AlLa2O6Y (R-3, rhombohedral) by MS2 (remark: doubtful: it includes the strain energy of another functional's geometry) → heat of formation -3.54 eV atom⁻¹
As2Sc3Te (P-3m1, trigonal) by MS1 → heat of formation -1.42 eV atom⁻¹
Hg2Mg2S3Te (Pmmm, orthorhombic) by PBEsol → heat of formation -0.61 eV atom⁻¹
Au6CuIn2 (C2/m, monoclinic) by PBEsol → heat of formation -0.13 eV atom⁻¹
TlPbBr3 (Pm-3m) by HSE06 → heat of formation -0.95 eV atom⁻¹
CoFe4IrSi2 (P-4m2, tetragonal) by PBEsol → heat of formation -0.40 eV atom⁻¹
HfN4Ru2V (R3m, rhombohedral) by PET-OMat-S (machine-learned potential) → heat of formation -0.44 eV atom⁻¹
Hf2Si4TaTi (Pmmm, orthorhombic) by r2SCAN+rVV10 (remark: doubtful: it includes the strain energy of another functional's geometry) → heat of formation -0.41 eV atom⁻¹
AuIn12PtSr2 (I4/mmm, tetragonal) by r2SCAN+SOC → heat of formation -0.42 eV atom⁻¹
BaO6Pt2Sr (P3m1, trigonal) by mBEEF → heat of formation -1.74 eV atom⁻¹
Cu5Ru3Ti8 (P4mm, tetragonal) by MACE-MPA-0 (machine-learned potential) → heat of formation -0.18 eV atom⁻¹
VSnPtS6 (P3m1) by LDA (remark: doubtful: it includes the strain energy of another functional's geometry) → heat of formation -0.62 eV atom⁻¹
Ni2Sn3 (P-3m1, trigonal) by r2SCAN → heat of formation 0.00 eV atom⁻¹
InMg2Y3 (P-3m1, trigonal) by MS2 (remark: doubtful: it includes the strain energy of another functional's geometry) → heat of formation -0.32 eV atom⁻¹
GeHf2O8Zr (Cmmm, orthorhombic) by SevenNet-l3i5 (machine-learned potential) → heat of formation -2.95 eV atom⁻¹
Ag4F2Se (I4/mmm, tetragonal) by r2SCAN+D3(BJ) → heat of formation -0.56 eV atom⁻¹
In6S3Se2Te (P3m1, trigonal) by optPBE-vdW → heat of formation -0.52 eV atom⁻¹
SrPtI6 (R-3m) by rVV10 → heat of formation -1.02 eV atom⁻¹
BCMo2Ta (Pmc21, orthorhombic) by MACE-MPA-0 (machine-learned potential) → heat of formation -0.09 eV atom⁻¹
GeHfTa (P4/nmm, tetragonal) by PBEsol → heat of formation -0.61 eV atom⁻¹
SSeZn2 (R3m, rhombohedral) by PBEsol → heat of formation -0.73 eV atom⁻¹
Al5Ru6Ta (Cmmm, orthorhombic) by SCAN+rVV10 (remark: doubtful: it includes the strain energy of another functional's geometry) → heat of formation -0.87 eV atom⁻¹
FeCo2Al4 (I4/mmm) by PBEsol → heat of formation -0.45 eV atom⁻¹
Cd6TeSe5 (P1) by HSE06 (remark: doubtful: it includes the strain energy of another functional's geometry) → heat of formation -0.61 eV atom⁻¹
Co5Cu3Ru (I-4m2, tetragonal) by PBEsol → heat of formation 0.77 eV atom⁻¹
Ga5AlN2Sb4 (C2) by PET-MAD-S 1.6 (machine-learned potential) → heat of formation -0.16 eV atom⁻¹
InGa4As5 (Cm) by MACE-MPA-0 (machine-learned potential) → heat of formation -0.32 eV atom⁻¹
AlAsGa6Sb6 (R3m, rhombohedral) by PBEsol → heat of formation -0.13 eV atom⁻¹
C2H12Al2N2 (P21/c, monoclinic) by HSE06+D3(BJ) (remark: doubtful: it includes the strain energy of another functional's geometry) → heat of formation -0.17 eV atom⁻¹
SSe2Y2 (C2/m, monoclinic) by PBEsol → heat of formation -1.97 eV atom⁻¹
Co2Ga2Hf2IrRh (P-4m2, tetragonal) by PBEsol → heat of formation -0.65 eV atom⁻¹
Zn8Se3Te5 (P3m1) by PBEsol → heat of formation -0.47 eV atom⁻¹